MnAgIn₂Se₄ (space group I4̄2m) by HSE -> highest spin magnetic moment among all atomic sites 4.493 μ_B
Zr2Ni3CuGa2 (space group P3m1) by GGA-PBEsol (remark: without LO-TO splitting) -> maximum zone-center phonon frequency (no LO-TO splitting) 249 cm-1
Sc4RhPd2Au (space group R-3m) by GGA-PBEsol -> lowest zone-centre optic mode frequency (negative when imaginary) 51.85 cm-1
WSeTe (space group C2/m), 2D sheet, number of layers: 2 by HLE17 -> density of states within about 0.2 eV of the Fermi energy 0.267 states/eV per atom
Ag₅Cu₃ (space group Pmm2) by r²SCAN -> density of states within about 0.4 eV of the Fermi energy 0.267 states/eV per atom
SrHgAs₂O₇ (space group P1̄), Ag substituting for Hg (Ag(Hg)), substituted fraction x = 1/4 by GGA-PBEsol -> calculated largest E_g near the Fermi energy 0.888 eV, calculated energy gap between occupied and unoccupied states 0.420 eV
BaLa₂Cu (space group P3̄m1) by GGA-PBEsol -> D_calc 5.540 g/cm^3, average nearest-neighbor distance 3.175 Å, average distance from Cu to its 6 nearest neighbors 2.894 Å
stannite Cu₂HgGeS₄ (space group I4̄2m), Sn substituting for Hg (Sn(Hg)), substituted fraction x = 1/4 by HSE -> calculated largest E_g near the Fermi energy 0.348 eV, calculated energy gap between occupied and unoccupied states 0.348 eV; vs experiment: undoped Cu2HgGeS4 (high-temperature orthorhombic, Pmn21): band gap = 1.6 eV
ZrAg₅ (space group C2/m) by optB88-vdW (remark: doubtful: it includes the strain energy of another functional's geometry) -> E_f -0.01 eV/atom
Mg₂ZnO₃ (space group P4/nmm) by GGA-PBEsol -> E_f -2.34 eV/atom
NbMoSn₄ (space group I4/mcm), Pb substituting for Sn (Pb(Sn)), substituted fraction x = 1/16 by SG4 (remark: doubtful: it includes the strain energy of another functional's geometry) -> substitution energy 0.76 eV
Ag2InGaTe4 (space group I-42m), (100) surface, 12.5 Å film by WC (remark: doubtful: it includes the strain energy of another functional's geometry) -> γ_surf 0.51 J m-2
K2Ir2Te3Se (space group Cm) by r²SCAN -> D_calc 7.138 g/cm^3, average nearest-neighbor distance 2.812 Å, cell parameter a 15.24 Å, cell parameter along the b axis 4.064 Å, c lattice constant 7.024 Å, β (conventional cell) 98.62 degrees
TaWIr₆ (space group P4/mmm), neutral Ta-on-Ir antisite defect (Ta(Ir)) (site 1 of 2), 32-atom cell, μ_i = μ_i(pure element) by r²SCAN -> formation enthalpy 0.26 eV
Hf₂Se₃Te (space group Cm), neutral interstitial Cu atom (Cuᵢ), 36-atom cell, μ_i = μ_i(pure element) by r2SCAN+rVV10 (remark: doubtful: it includes the strain energy of another functional's geometry) -> formation enthalpy 0.68 eV
Cd₂ZnSSe₂ (space group Cmc2₁) by Stillinger-Weber (force field) -> volume per atom 24.9 Å^3/atom